compound & symmetry & system & method & remark & result \\
\hline
Sc2AgGa2 & #12 & - & rMS-RPBEl & - & density of states within about 0.2 eV of the Fermi energy 0.556 states/eV per atom \\
Cs2NaNbOF5 & #107 & substitutional Ta on the Nb site (Ta_{Nb}), 1 out of 4 & r2SCAN & - & density of states within about 0.4 eV of the Fermi energy 0.279 states/eV per atom \\
Ti3AlGa & Cm & - & N12 & doubtful: it includes the strain energy of another functional's geometry & ΔH_mix relative to Ti3Al2 (R-3m) and Ti3Ga2 (R-3m) 8.009 meV atom⁻¹ \\
Ba2GeO2Te2 & #11 & neutral interstitial Ge (Ge_{i}), relative to the pure elements, supercell of 28 atoms & MS-PBEl & doubtful: it includes the strain energy of another functional's geometry & E_form 2.55 eV \\
AuAg3 & #139 & substitutional Cu on the Au site (Cu_{Au}), 1 out of 8 & PBEsol & - & substitution energy 0.53 eV \\
PdAu & #51 & - & r2SCAN & - & volume 16.2 Å^3/atom \\
(100)-oriented Zr2TiN surface & #71 & thickness t = 6.6 Å & PBEsol & - & vacuum work function 2.99 eV \\
(100)-oriented Y4Ru3Ni surface & #139 & thickness t = 9.5 Å & HISS & doubtful: it includes the strain energy of another functional's geometry & surface energy σ 1.69 J/m^2 \\
CaPS3 & #148 & two-dimensional crystal, 2-layer & r2SCAN+D4 & - & calculated lowest direct bandgap 3.191 eV \\
Sb4S3Te3 & P2/m & sheet, 3 layers & r2SCAN+D3(BJ) & - & mean NN distance 2.740 Å; thickness d from the bottommost to the topmost atom 28.02 Å; mean interlayer d-spacing 10.19 Å \\
FeNb2O6 & C2/m & (001) surface, 6.0 Å film & HISS & - & valence band maximum below the vacuum level 5.94 eV \\
BaScB2O6 & #148 & substitutional C on the B site (C_{B}), 1 out of 8 & r2SCAN+D3(BJ)-ATM & - & substitution energy 0.51 eV \\